Computed values

[MGGAC] PtZn2Ge [P6_3/mmc, hexagonal], biaxially strained by -1.5% in the (0001) plane: average DOS within approximately ±0.2 eV of the Fermi level = 0.198 states/eV per atom
[HISS+SOC] Ni3CuInBi [P-6m2, hexagonal]: average DOS within approximately ±0.2 eV of the Fermi level = 0.293 states/eV per atom